crystal  symmetry  case  theory  remark  result
LaPt5  P6/mmm  on the lattice of LaZn5  GGA-PBEsol  -  resistivity times mean free path, ρλ (along c) 6.274 10⁻¹⁶ Ω m²
beryllium  P63/mmc  +2.4% uniaxial strain along [0001]  optB88-vdW  -  resistivity times mean free path, ρλ (along c) 28.20 10⁻¹⁶ Ω m²; uniaxial stress, positive in tension 8.437 GPa
W4Mo  R-3m  -  r²SCAN  -  resistivity times mean free path, ρλ (along c) 8.372 10⁻¹⁶ Ω m²
AlB2-type titanium diboride  -  -  GGA-PBEsol  -  resistivity times mean free path, ρλ (along c) 27.39 10⁻¹⁶ Ω m²
YTiGa  P4/nmm  -  r²SCAN  -  resistivity times mean free path, ρλ (along c) 23.53 10⁻¹⁶ Ω m²; Poisson's ratio (Hill average) 0.265; longitudinal speed of sound in a polycrystal 5.077 km/s; transverse speed of sound in a polycrystal 2.871 km/s; elastic Debye temperature 341.0 K
Ni2B  I4/mcm  -  GGA-PBEsol  -  resistivity times mean free path, ρλ (along c) 5.903 10⁻¹⁶ Ω m²
hexagonal tungsten carbide  -  at 5 GPa  DFT-LDA  -  resistivity times mean free path, ρλ (along c) 26.42 10⁻¹⁶ Ω m²
HfTi2N3  I4/mmm  -  GGA-PBEsol  doubtful  resistivity times mean free path, ρλ (along c) 18.56 10⁻¹⁶ Ω m²